Crystal & Space group & Case & Method & Highest phonon energy ħω_max [meV] \\
\hline
LaIr3B2 & P6/mmm & - & DFT-r2SCAN & 85 \\
CaNi$_{2}$Zn$_{3}$ & #191 & - & DFT-r2SCAN & 34 \\
Rh$_{2}$B & #62 & - & DFT-r2SCAN & 72 \\
ordered Ga$_{0.25}$Al$_{0.75}$As & #215 & electrons as charge carriers & PBEsol on HSE06 bands & 48 \\